First-principles data

| crystal | symmetry | method | remark | magnetic moment per atom [Bohr magnetons per atom] | measured |
|---|---|---|---|---|---|
| La8Ni3CoO16 | C2/m | r2SCAN | the magnetic order is undecided | 0.04 | - |
| CoPd | #166 | r2SCAN | - | 1.11 | CoPd (Fm-3m): saturation moment per atom 1.16 μB (extrapolated to 0 K and infinite field, magnetic induction) |